At the DFT (LDA) level, Ta3WCN3 (Pm) shows an E_form of -1.18 eV per atom.
At the SevenNet-0 (machine-learned potential) level, CaLaAu2As2 (P-3m1) shows an E_form of -1.01 eV per atom.
At the HISS level, TiGaSi (Cmcm) (+1.2% biaxial strain in the (001) plane) shows a theoretical E_g of 0.00 eV.
At the rVV10 level, Bi2Se2IBr (Pm) (+2.4% uniaxial strain along [001]) shows a softest optical mode frequency at q = 0 (negative if unstable) of 37.11 cm⁻¹.
According to DFT (PBEsol), Ca6SSe5 (C2/m) (remark: doubtful) has an electron band mass of 0.38 m_0.
According to DFT (r2SCAN), Zr3Sc3Ru2Pd4 (I4/mmm) has a density of states N(E) averaged over approximately E_F ± 0.4 eV of 0.633 states/eV per atom, a G_Hill of 49.18 GPa, a VRH Young's modulus of 132.6 GPa, an elastic modulus C11 of 207.8 GPa, an elastic modulus C12 of 111.8 GPa and an elastic modulus C13 of 119.3 GPa.
At the SCAN level, PtRh2 (I4/mmm) shows a density of states N(E) averaged over approximately E_F ± 0.2 eV of 1.445 states/eV per atom and an average band velocity magnitude at E_F of 4.620 10⁵ m/s.
At the DFT (PBEsol) level, Ta2IrAl3 (P6_3/mmc) (remark: without LO-TO splitting) shows a highest optical phonon frequency at Γ of 545 cm⁻¹.
According to hybrid DFT (HSE06), MgZr3Pt2CuAl2 (Amm2) has a theoretical E_g of 0.00 eV.
According to MACE-MPA-0 (machine-learned potential), MgCN2 (P63/mmc) (+2.25% shear strain between [1-100] and [0001]) has a total energy per atom referenced to zero strain of 0.190 meV per atom and a τ_shear of 0.243 GPa.
According to hybrid DFT (HSE06), B4P2BiSb (P-4m2) has a theoretical minimum direct band gap of 0.973 eV, an orientationally averaged effective hole mass (harmonic average) of 0.225 m_0, a G_Hill of 113.3 GPa, a VRH Young's modulus of 263.3 GPa, an elastic modulus C11 of 301.7 GPa and an elastic modulus C12 of 19.02 GPa.
At the DFT (PBEsol) level, Hf2NiGa3 (R-3m) shows a volume per atom of 15.5 Å^3/atom.